Calculated properties

hexagonal RbCrI3 (No. 194) was studied in PBE, where its max. atomic moment equals 3.67 μB, its saturation magnetic polarisation Js equals 0.24 T, its magnitude of the spin polarization at the Fermi level equals 100 % and its energy of the lowest non-ferromagnetic order relative to the ferromagnetic state equals 9 meV per magnetic atom.
Cu2Sb-type MnZnSb (P4/nmm) was studied in r2SCAN+rVV10, where its max. atomic moment equals 3.59 μB, its saturation magnetic polarisation Js equals 0.75 T, its magnitude of the spin polarization at the Fermi level equals 39 % and its energy of the lowest non-ferromagnetic order relative to the ferromagnetic state equals 2 meV per magnetic atom.
monoclinic La2MnVO6 (No. 14) was studied in r2SCAN+U (remark: the magnetic order is undecided), where its max. atomic moment equals 4.11 μB, its saturation magnetic polarisation Js equals 0.56 T and its energy of the lowest non-ferromagnetic order relative to the ferromagnetic state equals 0.0 meV per magnetic atom.
Within r2SCAN+rVV10, chalcopyrite AgFeSe2 is found to have a max. atomic moment of 3.43 μB and a saturation magnetic polarisation Js of 0.00 T.
When Mn0.50Zn0.50 (alloy, β1, CsCl type, Pm-3m) is measured, the ordered moment is 3.4 μB (for Mn, canted, total Mn moment, neutron diffraction). CsCl-type MnZn was studied in PBE, where its max. atomic moment equals 3.32 μB, its saturation magnetic polarisation Js equals 0.00 T, its magnitude of the spin polarization at the Fermi level equals 0.0 % and its energy of the lowest non-ferromagnetic order relative to the ferromagnetic state equals -31 meV per magnetic atom.
tetragonal YMnSi (No. 129) was studied in r2SCAN+rVV10, where its max. atomic moment equals 3.56 μB, its saturation magnetic polarisation Js equals 0.00 T, its magnitude of the spin polarization at the Fermi level equals 0.0 % and its energy of the lowest non-ferromagnetic order relative to the ferromagnetic state equals -173 meV per magnetic atom.
rhombohedral LiNiRuF6 (No. 146) was studied in r2SCAN+rVV10, where its max. atomic moment equals 1.69 μB, its saturation magnetic polarisation Js equals 0.35 T and its energy of the lowest non-ferromagnetic order relative to the ferromagnetic state equals 1 meV per magnetic atom.
Within r2SCAN+rVV10, tetragonal Mn5Co3Si2 (No. 109) is found to have a max. atomic moment of 3.36 μB, a saturation magnetic polarisation Js of 0.00 T and a magnitude of the spin polarization at the Fermi level of 0.0 %.
Ce3Al4Si6 (P-3m1) was studied in r²SCAN (remark: the magnetic order is undecided), where its max. atomic moment equals 0.99 μB, its saturation magnetic polarisation Js equals 0.13 T and its magnitude of the spin polarization at the Fermi level equals 21 %.
Within r2SCAN+U, orthorhombic GdMnGe2O7 (No. 67) is found to have a max. atomic moment of 6.89 μB, a saturation magnetic polarisation Js of 0.00 T and an energy of the lowest non-ferromagnetic order relative to the ferromagnetic state of -3 meV per magnetic atom.
orthorhombic RbBaFe4P4 (No. 65) was studied in r²SCAN, where its max. atomic moment equals 2.58 μB, its saturation magnetic polarisation Js equals 0.00 T, its magnitude of the spin polarization at the Fermi level equals 0.0 % and its energy of the lowest non-ferromagnetic order relative to the ferromagnetic state equals -203 meV per magnetic atom.
Within r²SCAN, rhombohedral Mn3Rh4As (No. 166) is found to have a max. atomic moment of 4.00 μB, a saturation magnetic polarisation Js of 1.46 T, a magnitude of the spin polarization at the Fermi level of 86 % and an energy of the lowest non-ferromagnetic order relative to the ferromagnetic state of 41 meV per magnetic atom.